Calculations on SrCuIn₂Ge (I4mm, No. 107) with rev-vdW-DF2 yield a formation energy per atom of -0.37 eV atom⁻¹. With SCAN, we obtain for Be₂Ge₂P₃Sb (C2, No. 5) a formation energy per atom of -0.20 eV atom⁻¹. With r2SCAN+D3(BJ), we obtain for BeZn₃Te₂S₂ (C2, No. 5) (remark: doubtful: it includes the strain energy of another functional's geometry) a formation energy per atom of -0.75 eV atom⁻¹. Calculations on AgGaZn₅ (P4/mmm, No. 123) with MACE-MPA-0 (machine-learned potential) yield a formation energy per atom of 0.05 eV atom⁻¹.